Calculated properties

Calculations on Bi₂NaO₆Ta [R3, No. 146] (-3% (101̄0) biaxial strain) with r²SCAN yield a lattice parameter c of 14.21 Å, a ρ of 8.548 g/cm^3, an avg. NN distance rNN of 2.066 Å, a shortest center-to-vertex distance in the O coordination polyhedron of 1.912 Å, a distance from O to its farthest first-shell neighbor of 2.528 Å and a (101̄0) out-of-plane strain of 3.479 %.

With GGA-PBEsol, we obtain for BaN₈OSi₆ [Imm2, No. 44] (under an applied pressure of 3 GPa) an atomic volume of 11.8 Å^3/atom.

Calculations on AlBiSZn [R3m, No. 160] with r2SCAN+D3(BJ) yield a mean density of states in a window of roughly ±0.2 eV centred on EF of 0.051 states/eV per atom.

Calculations on BiLiRb₂ [Cmcm, No. 63] (+1% (001) biaxial strain) with LDA yield a total energy per atom referenced to zero strain of 0.570 meV atom⁻¹ and a mean in-plane stress (negative in compression) of 0.272 GPa.